Simulation summary

r²SCAN+rVV10 predicts that single-layer MoS2 supported on 1T-TaS2 has an unrelaxed work of separation W_sep of 0.309 J/m², a monolayer–substrate separation of 3.256 Å and a contact work function of 5.196 eV.